Formula  Symmetry  System  Theory  Calculated E_gap [eV]
Cs2BaMnBr6  P-3m1  on the lattice of Cs2SrMnBr6  DFT-PBEsol  1.6
trigonal Hf2Pt2Se7Te  P3m1, No. 156  -  rVV10  0.0